Computed values

compound; space group; system; theory; remark; result
hydroxylated wurtzite ZnO(0001), with 5.6 bridging OH per nm²; -; reaction O-H* + SiMe3(NMe2) → O-SiMe3* + HNMe2 (SiMe3(NMe2) = (dimethylamino)trimethylsilane), 1.08 nm² cell; r²SCAN+rVV10; the polar slab has an unscreened field; "H–N separation at the saddle point for the bond that forms 1.42 Å; Si–O separation at the saddle point for the bond that forms 1.74 Å; O–H separation at the saddle point for the bond that breaks 1.13 Å; lower bound on the saddle-point imaginary frequency 376 cm⁻¹"
low-density a-InGaZnO4 model with ρ = 4.75 g·cm⁻³; -; O atom (bonded to 2 In and 1 Ga at 1.82 to 2.14 Å), sample 7, generated by quenching, no defect introduced; r²SCAN with semicore states; "such values missed their lab check; a learned potential made the glass"; C_Q(¹⁷O) 4.35 MHz
ZrO2 in the antipolar Pbca phase with Si substituting on 6.25% of cation sites and uncompensated V_O on 3.12% of O sites; -; fully relaxed Zr30Si2O62 supercell, one special quasi-random structure; PBEsol; not checked against measurements; "smallest pseudocubic lattice constant 5.002 Å; intermediate axis length of the pseudocubic unit cell 5.075 Å; long-axis lattice parameter of the pseudocubic cell 5.222 Å"
amorphous HfO2 with 6.7 OH groups/nm²; -; "surface Hf atom (bonded to 6 O, and to O of the adsorbate; 3.0 Å below the adsorbate-free surface's top heavy atom) beside intact adsorbed H2O, θ = 0.84 nm⁻²"; PBEsol ΔSCF on r²SCAN+rVV10 geometries; "its lab check passed, but had no case like this; one small patch, and a learned potential made the glass; its calibration, in a metal, may not carry over; less sure for a transition metal in a compound"; Hf 4f7/2 core-level binding energy (CLBE, from the surface's pre-adsorption vacuum level, aligned to one measured peak) 20.53 eV
hydrogenated amorphous silicon carbon nitride (SiCN:H) with 39 at.% H (model composition Si36N22C28H54); -; reaction Si-H + NH3 → Si-NH2 + H2 of one molecule with one Si-H bond, at one 1.49 Å Si–H bond selected for a low transition-state energy, attacked Si coordinated by 1 H, 1 N and 2 C, leaving H by 1 Si; rev-vdW-DF2 on r²SCAN+rVV10 geometries; "not checked against measurements; the glass is a bond-switching model"; ΔE(free molecule + empty glass → pre-reaction complex) -0.55 eV
Cu; No. 225; pair of substitutional molybdenum (replacing copper) and interstitial oxygen atoms, supercell, N_sites = 108; RPBE on rescaled r²SCAN geometries; "not checked against measurements; only an order of magnitude, with no vibrational entropy"; "log₁₀ K_eq for the pairing reaction X + Y ⇌ XY at 100 °C (dilute limit, concentrations normalized per host atom) 10.6; log₁₀ K_eq for the pairing reaction X + Y ⇌ XY at 400 °C (dilute limit, concentrations normalized per host atom) 6.3"
α-cristobalite SiO2(101) slab with 4.9 surface F per nm² plus 2 F in place of each of 1.2 O per nm²; -; reaction O(surface) + F2(g) → 2 F(surface) + 1/2 O2(g), periodic surface cell, 1.63 nm² in area; r²SCAN+rVV10; not checked against measurements; avg. reaction energy, zero to current coverage -4.01 eV
[TiOCl2(OH)2]²⁻(aq); -; distorted trigonal bipyramidal, singlet; B3LYP-D4/C-PCM with no outer waters; -; "O–H bond length for the most positively charged H 0.968 Å; ZPE correction 77.3 kJ mol⁻¹; coordination number of Ti 5"
amorphous gallium-zinc oxide (1:5 Ga:Zn); -; "Ga atom (neighbours O at 1.80, 1.83, 1.84 and 1.89 Å; nearest metal Zn at 2.69 Å; 7.51 Å from the defect) at an O vacancy holding one H (charge 0; as H on metal; the missing O was bonded to 1 Ga and 3 Zn; nearest metals Ga at 1.7 Å, Zn at 2.2 Å, Zn at 2.3 Å, Zn at 2.7 Å and Zn at 3.3 Å)"; HSE06 on r²SCAN geometries; "not checked against measurements; a learned potential made the glass; it may ionize in a larger cell; this method's Ga and In couplings were 30 to 70% too small in two measured radicals; the isotropic part lacks core polarization; this form is never the stable one in HSE06"; "isotropic hyperfine parameter for ⁶⁹Ga 45.3 MHz; ⁶⁹Ga hyperfine tensor eigenvalue closest to zero 43.3 MHz; principal ⁶⁹Ga hyperfine coupling constant of intermediate magnitude 43.4 MHz; gallium-69 principal hyperfine parameter A of largest magnitude 49.3 MHz"
2 QL α-In2Se3 film (AbBcA BaCcB from bottom to top, four-coordinate sides on the outside); -; out-of-plane pressure of 1 GPa, stacking labeled bottom to top, anions in uppercase; optB86b-vdW; "not checked against measurements; a layer's own planes slip at some shifts, so it may keep its form only by symmetry"; "electrostatic potential of the top vacuum region relative to the bottom one 40.3 mV; interlayer shear phonon frequency with the layers treated as rigid 15.7 cm⁻¹; interlayer breathing frequency ω_LB in the rigid-layer model 27.1 cm⁻¹; average electrostatic potential at the top-layer atoms relative to the bottom-layer atoms 40.6 mV"
the gas-phase dissociation MoO2Cl2(SMe2) → MoOCl2(SMe2) + O; -; -; r²SCAN-D4//ωB97X-D3(BJ); "not checked against measurements; a ground state's spin is unsure"; bond strength (BDE, 0 K) 5.92 eV
interstitial H near the interface of SiO2 with the polar 4H-SiC faces, (0001) and (000-1); -; 1.0 Å into the 4H-SiC from interface 1, the Si face, (0001), of 4H-SiC against SiO2, bonded to 1 C + 1 Si at charge +1, bonded to 3 Si at charge -1; HSE06; one site in one model; "total spin moment in charge state +1 0.00 μB; shortest interatomic distance from the H atom to a bonded neighbour, C, charge state +1 1.121 Å; IAO charge of the H atom, charge state +1 0.13 e"
clean C54-TiSi2(001); -; reaction MoCp2H2 → MoH(C5H5)2* + H* (MoCp2H2 = bis(cyclopentadienyl)dihydridomolybdenum), 1.57 nm² of surface per supercell; optB88-vdW//r²SCAN+rVV10; "not checked against measurements; a structure isn't fully relaxed; the slab has a lower form"; reaction energy from the separated reactants to the adsorbed products -2.18 eV
S in place of one Ni atom 3.8 Å below the Si-terminated NiSi2(111) surface; -; S relaxes off the site; rev-vdW-DF2; this method missed its lab check on pure metals; E_f(S_Ni) referenced to H2S(g) − H2(g) and to FM bulk Ni 3.64 eV
Ni; Fm-3m; 1/2⟨110⟩ edge dislocation, Burgers vector 1/2⟨110⟩, line along ⟨112⟩, glide plane (111), dipole array with cores 22 Å apart; RPBE; not checked against measurements; "E_core + E_el per unit length of dislocation 0.801 eV/Å; coefficient of ln(R/r_c) in the elastic energy per unit length 0.392 eV/Å; dislocation excess volume per unit length 2.7 Å³/Å"
SF6 on OH/H-terminated Si(100)-(2×1), one of each per dimer, with the OH groups all on one side of the dimer row; -; 0.85 intact molecules per nm²; r²SCAN+rVV10; at best metastable, as a reacted form is lower in r2SCAN+rVV10; "E_def(surface) 0.01 eV; adsorbate preparation energy 0.00 eV; ΔE_int of the deformed adsorbate and slab -0.27 eV; nonlocal dispersion component of E_ads -0.20 eV"
fluorine-passivated β-Ga2O3(010) with 11.6 fluorine atoms per nm²; -; ligand transfer F* + TiCl4 → Cl* + TiFCl3, which hands Cl to a top Ga atom (originally bonded to 3 F and 2 O), periodic surface cell, 1.37 nm² in area; r²SCAN+rVV10; the surface is metastable, as it has a lower form; equilibrium length of the newly formed Cl-Ga bond in the optimized product structure 2.35 Å
homogeneous gas-phase silylation step Al(CH3)2Cl + SiH2Cl2 → Al(SiHCl2)(CH3)2 + HCl; -; -; transition-state theory with Eckart tunneling on r²SCAN-D4//ωB97X-D3(BJ); not checked against measurements; "log10 of the high-pressure-limit rate constant (cm³ molecule⁻¹ s⁻¹) at 100 °C -35.0; log10 of the high-pressure-limit rate constant (cm³ molecule⁻¹ s⁻¹) at 200 °C -30.7; log10 of the high-pressure-limit rate constant (cm³ molecule⁻¹ s⁻¹) at 300 °C -27.8; log10 of the high-pressure-limit rate constant (cm³ molecule⁻¹ s⁻¹) at 400 °C -25.7"
reaction Ru(MeCp)2* → Ru(MeCp)* + (MeCp)* on Ru(0001); -; -; rev-vdW-DF2; the saddle is mainly another motion than the bond's breaking; "r(Ru···C) of the scissile bond in the transition structure 2.23 Å; rigid-slab imaginary frequency at the first-order saddle point, given as a positive number 30 cm⁻¹; total net Bader charge of the adsorbed species in the TS geometry -0.12 e; ZPE difference between transition state and initial state -0.10 eV"
a free-standing (10-10) film of 12 cation layers cut from α (corundum, R-3c) Al2O3; -; indexed on a 4.8 × 4.8 × 13.0 Å cell, with 2 × (O replaced by 2 F) on each face per 62 Å² cell; r²SCAN+rVV10; not checked against measurements; "layer-averaged bond length for cation layer 1 (layer 1 at the face with the higher vacuum level) 1.773 Å; layer-averaged bond length for cation layer 2 (layer 1 at the face with the higher vacuum level) 1.866 Å; layer-averaged bond length for cation layer 3 (layer 1 at the face with the higher vacuum level) 1.894 Å; layer-averaged bond length for cation layer 4 (layer 1 at the face with the higher vacuum level) 1.897 Å; layer-averaged bond length for cation layer 5 (layer 1 at the face with the higher vacuum level) 1.898 Å; layer-averaged bond length for cation layer 6 (layer 1 at the face with the higher vacuum level) 1.899 Å"
cyclo[CCCHCHCCCHCH]* → CHCHCCCHCHCC* on the Al/Ir-terminated (110) surface of IrAl; -; -; harmonic transition-state theory on optB88-vdW//rev-vdW-DF2; the same calculation in rev-vdW-DF2 missed its lab check on barriers; "log10 of the forward rate constant in s⁻¹ at 200 °C -5.1; log10 of the forward rate constant in s⁻¹ at 300 °C -1.8; log10 of the forward rate constant in s⁻¹ at 400 °C 0.6; decadic logarithm of the backward rate coefficient in s⁻¹ at 300 °C -2.5"
an isolated pair of neutral Hf and Pt atoms; -; lowest electronic state found; scalar-relativistic r²SCAN; -; "HOMO energy at 1 Å -4.33 eV; HOMO energy at 1.1 Å -4.18 eV; HOMO energy at 1.2 Å -4.02 eV; HOMO energy at 1.3 Å -4.00 eV; HOMO energy at 1.4 Å -3.74 eV; HOMO energy at 1.5 Å -3.79 eV"
gas-phase SnF3⁺ production via e⁻ + SnF3(OH) → SnF3⁺ + OH + 2e⁻; -; -; B2GP-PLYP-D3(BJ)//ωB97X-D3(BJ); not checked against measurements; thermochemical threshold at 0 K 13.78 eV
HCl on defective single-layer MoS2 (unsupported), with 1 in 16 S sites of the top S layer vacant; -; 0.72 intact molecules per nm²; r²SCAN+rVV10; -; "nearest nonbonded approach of adsorbate H to surface Mo 3.26 Å; largest change in Cl-H bond length on adsorption 0.015 Å"